Within DFT (PBE), cubic Si4Ge3C in P-43m is found to have a density of states within about 0.4 eV of the Fermi energy of 0.088 states/eV per atom.
Within DFT (PBEsol), Zn incorporated on the Al sublattice (site 3 of 3) in trigonal GaAl3N3P in P3m1 (16.7% Zn doping) is found to have a density of states within about 0.4 eV of the Fermi energy of 0.091 states/eV per atom.
Cr incorporated on the Mn sublattice (site 1 of 2) in rhombohedral Mn2Pt2SnSb in R3m (25% Cr doping) was studied in DFT (PBE), where its density of states within about 0.4 eV of the Fermi energy equals 0.500 states/eV per atom, its electron spin polarization in an energy window around EF equals 27.05 %, its M_tot per cell equals 14.16 Bohr magnetons and its largest single-site spin moment (m_max) equals 3.915 Bohr magnetons.
A neutral vacant Te site in trigonal Sn2S2SeTe in P3m1 (supercell size: 24 atoms) was studied in r2SCAN+D3(BJ), where its density of states within about 0.4 eV of the Fermi energy equals 0.239 states/eV per atom.
Within r2SCAN meta-GGA, a two-dimensional (2D) nanosheet of VCr2SeSTe4 (remark: not the ground state) is found to have a density of states within about 0.4 eV of the Fermi energy of 0.415 states/eV per atom, an electron spin polarization in an energy window around EF of 39.61 % and a largest single-site spin moment (m_max) of 2.621 Bohr magnetons.
As incorporated on the Sb sublattice in orthorhombic ZrTiAl2Sb2 in F222 (12.5% As doping) was studied in rev-vdW-DF2, where its density of states within about 0.4 eV of the Fermi energy equals 0.468 states/eV per atom.
O incorporated on the C sublattice (site 1 of 8) in monoclinic Hf2Ta3Nb3C8 in Cm (6.25% O doping) was studied in DFT (PBE), where its density of states within about 0.4 eV of the Fermi energy equals 0.297 states/eV per atom.
Nb incorporated on the Ta sublattice (site 2 of 2) in monoclinic HfZrTa2Te8 in P2/m (1 out of 4) was studied in PBE+D3(BJ), where its density of states within about 0.4 eV of the Fermi energy equals 0.476 states/eV per atom.
Within r2SCAN meta-GGA, a neutral vacant Sb site (site 2 of 2) in trigonal GeGa2Sb2Te7 in P3m1 (supercell size: 36 atoms) (remark: doubtful: the average over energy may be far from the value at the Fermi level itself, and can even change the other way) is found to have a density of states within about 0.4 eV of the Fermi energy of 0.288 states/eV per atom.
Within DFT (PBEsol), a neutral vacant Ni site (site 2 of 8) in monoclinic Ni8GeSi3 in Pm (supercell size: 24 atoms) is found to have a density of states within about 0.4 eV of the Fermi energy of 0.427 states/eV per atom.
rhombohedral CaGa2Sb2 in R-3m was studied in DFT (PBE), where its density of states within about 0.4 eV of the Fermi energy equals 0.088 states/eV per atom.
Sb incorporated on the Ge sublattice (next to 1 Ge and 3 Sn) in trigonal SnGe3 in P3m1 (1 out of 27) was studied in r2SCAN meta-GGA, where its density of states within about 0.4 eV of the Fermi energy equals 0.127 states/eV per atom.
Within DFT (PBEsol), Br incorporated on the Se sublattice in tetragonal Zr2As3Se in P4mm (1 out of 4) is found to have a density of states within about 0.4 eV of the Fermi energy of 0.278 states/eV per atom.
A neutral vacant W site in hexagonal TaW2MoS8 in P-6m2 (supercell size: 36 atoms) was studied in revTPSS, where its density of states within about 0.4 eV of the Fermi energy equals 0.377 states/eV per atom.
Sb incorporated on the Bi sublattice in hexagonal BiPd in P63/mmc (6.25% Sb doping) was studied in vdW-DF-cx, where its density of states within about 0.4 eV of the Fermi energy equals 0.484 states/eV per atom.
Th2FeReB8 in Amm2 was studied in optB86b-vdW, where its density of states within about 0.4 eV of the Fermi energy equals 0.363 states/eV per atom, its electron spin polarization in an energy window around EF equals -4.80 % and its largest single-site spin moment (m_max) equals 1.491 Bohr magnetons.
Within DFT (PBEsol), neutral antisite Ti on the Nb sublattice in rhombohedral TiNbC2 in R-3m (supercell size: 28 atoms) is found to have a density of states within about 0.4 eV of the Fermi energy of 0.297 states/eV per atom.
Within r2SCAN+D3(BJ)-ATM, a neutral vacant Br site (site 2 of 3) in monoclinic SbOBr3 in C2/m (supercell size: 30 atoms) is found to have a density of states within about 0.4 eV of the Fermi energy of 0.262 states/eV per atom.
Cs2GeCS in P-6m2 was studied in DFT (PBEsol), where its density of states within about 0.4 eV of the Fermi energy equals 0.502 states/eV per atom.
Bi substituting for Te (next to 3 Re) in ReMoS2Te2 in P3m1 (1 in 8) was studied in rSCAN, where its density of states within about 0.4 eV of the Fermi energy equals 0.304 states/eV per atom.
A neutral O interstitial in NbW2MoSe8 in Pmm2 (24-atom cell) was studied in DFT (PBE), where its density of states within about 0.4 eV of the Fermi energy equals 0.091 states/eV per atom.
Within r2SCAN meta-GGA, Zr incorporated on the La sublattice in tetragonal LaZnSbS in P4/nmm (1 out of 8) is found to have a density of states within about 0.4 eV of the Fermi energy of 0.084 states/eV per atom.
Within r2SCAN meta-GGA, Ga incorporated on the Sn sublattice in orthorhombic Ag3Zn3CdSn in Pmm2 (1 out of 4) is found to have a density of states within about 0.4 eV of the Fermi energy of 0.268 states/eV per atom.
Within DFT (PBEsol), cubic Cu in Fm-3m is found to have a density of states within about 0.4 eV of the Fermi energy of 0.316 states/eV per atom, an orientationally averaged unscreened plasma frequency of 9.101 eV and a direction-averaged ρλ of 6.549 10⁻¹⁶ Ω m². As measured, Cu (Fm-3m) has a plasma energy of 9.3 eV (optical constants).